crystal, symmetry, theory, remark, m_h* (harmonic average over directions) [m_0]
Ba2ZrTiN4, No. 82, r2SCAN, -, 0.804
Zn3HgS2Se2, No. 160, TASK, -, 0.409
TlLiCd3O4, Cm, r2SCAN, doubtful, 1.097
Sr2ZrSnO6, Pm, HSE06, doubtful, 5.006